When AlB6N4P3 (No. 160) is calculated with DFT-r2SCAN, the average volume per atom is 9.1 Å^3/atom.